{"formula": "P6/mmm TaB2(0001) on P-4m2 AlGaAs2(112) [zincblende (110)]", "xc": "r2SCAN+rVV10", "remark": "this method failed a lab check: work of separation", "ideal work of separation (W_sep) [J m-2]": 2.88}
{"formula": "LaGaO₃ (120)/Pt (001) interface", "xc": "r2SCAN+rVV10 with HSE06 band edges", "n-SBH [eV]": 3.38}
{"formula": "hexagonal Pd₂Si (11-21) on rhombohedral Ba₃As₂O₈ (0001)", "xc": "r2SCAN+rVV10", "remark": "this method failed a lab check: work of separation", "ideal work of separation (W_sep) [J m-2]": 0.61}
{"formula": "cubic YPtSb (110) deposited on monoclinic PrCuS₂ (001)", "xc": "r2SCAN+rVV10 with HSE06 band edges", "remark": "4f levels left out", "valence band offset ΔEv (positive if lower in PrCuS₂) [eV]": 1.77, "conduction band offset ΔEc (positive if lower in PrCuS₂) [eV]": 0.36}
{"formula": "tetragonal MnAl (201) on hexagonal Hf₅Si₃ (10-10)", "xc": "r2SCAN+rVV10", "ideal work of separation (W_sep) [J m-2]": 3.51, "smallest cross-interface atomic separation [Å]": 2.41, "work function difference (MnAl minus Hf₅Si₃) [eV]": -0.24}
{"formula": "tetragonal KAgO (110) on TiO₂ (101) (P4₂/mnm)", "xc": "r2SCAN+rVV10", "ideal work of separation (W_sep) [J m-2]": 0.96, "smallest cross-interface atomic separation [Å]": 1.92, "interfacial dipole [eV]": -3.74}
{"formula": "CaSi on top of Ga₂AsP (110)", "xc": "r²SCAN", "interface energy E_int [J m-2]": -0.15}
{"formula": "hexagonal BaAg₅ (11-21) on orthorhombic AlInN₂ (010) [wurtzite (10-10)]", "xc": "r2SCAN+rVV10", "smallest cross-interface atomic separation [Å]": 2.26, "interfacial dipole [eV]": -1.28}
{"formula": "Sb impurity in HCP Co at T = 600 K", "xc": "r²SCAN", "grain boundary segregation free energy [eV]": -0.263, "E_seg,min [eV]": -0.516, "misfit volume ΔV [Å³]": 9.093}
{"formula": "cubic VH₂ (110) contact on cubic InAs (110)", "xc": "r2SCAN+rVV10 with HSE06 band edges", "remark": "this method failed a lab check: a barrier's change between two metals on one substrate", "n-SBH [eV]": -0.46, "p-SBH [eV]": 0.75}
{"formula": "MoSe₂/SnS₂ van der Waals heterostructure", "xc": "HSE06 with r2SCAN's spin-orbit shift", "computed Eg(SnS₂) [eV]": 2.457, "computed Eg(MoSe₂) [eV]": 1.795}
{"formula": "junction between AlSb₀.₂₅As₀.₇₅ and GaSb₀.₈₁₂₅As₀.₁₈₇₅ on InP(001)", "xc": "HSE06 + spin-orbit coupling", "conduction band offset ΔEc (positive if lower in AlSb0.25As0.75) [eV]": 0.037, "valence band offset ΔEv (positive if lower in GaSb0.8125As0.1875) [eV]": -0.907, "computed Eg(AlAs₀.₇₅Sb₀.₂₅) [eV]": 1.500, "computed Eg(GaAs₀.₁₈₇₅Sb₀.₈₁₂₅) [eV]": 0.630}